{"formula": "anatase TiO2:Sn (1 Sn_Ti per 16 f.u.)", "case": "P-4m2 phase, no external stress", "xc": "r2SCAN+rVV10", "remark": "not checked against measurements", "effective coordination number of Sn": 6, "largest displacement of Sn from its ideal site [Å]": 0.00, "largest displacement of O from its ideal site [Å]": 0.09}
{"formula": "perovskite BaSnO3", "case": "(111) film at -2% biaxial strain, space group R-3m", "xc": "r2SCAN+rVV10", "remark": "not checked against measurements", "effective coordination number of Sn": 6, "largest displacement of Sn from its ideal site [Å]": 0.00, "largest displacement of O from its ideal site [Å]": 0.00}